Calculated properties

carborundum (P63mc, #186), P_Si at a 30° Si-core Shockley partial on the (0001) basal plane, 4H polytype, Burgers vector 1/3⟨1-100⟩, line along ⟨11-20⟩, glide plane (0001), core structure: glide set, with its core atoms paired along the line, one defect per 12.3 Å of line by dielectric-dependent r²SCAN hybrid on r²SCAN geometries (remark: the same calculation in r2SCAN missed its lab check in Si) => dislocation binding energy of the defect with charge +1, positive if attractive 0.78 eV
elemental silicon (Fd-3m, #227), V_Si at the Lomer dislocation core, Burgers vector 1/2⟨110⟩, line along ⟨110⟩, glide plane (001), core structure: 5/7 ring, one defect per 15.4 Å of line by dielectric-dependent r²SCAN hybrid on r²SCAN geometries (remark: the same calculation in r2SCAN missed its lab check; the crystal between the cell's cores is strongly sheared) => dislocation binding energy of the defect with charge 0, positive if attractive 2.15 eV